fluorinated MgO(111), with 13.1 bridging F per nm², recoil ejection of F from the surface, outermost F atom with 3 F-Mg bonds to the surface, recoil along the outward surface normal, 0.91 nm² cell, 0 K by DFT (r2SCAN) => mean length of its F-Mg bonds to the surface (before the kick) 1.96 Å, net Bader charge of the kicked fluorine atom prior to recoil -0.86 e, mean Bader charge on the bonded Mg neighbors before the kick 1.68 e